Simulation summary

trigonal InCuTe2 (11-20) surface [P3m1], 6.6-Å-thick slab; DFT (PBE); nearest-neighbor distance averaged over all atoms: 2.616 Å; separation of the film's two opposite outermost atomic planes: 4.767 Å; shortest interatomic distance d_min: 2.536 Å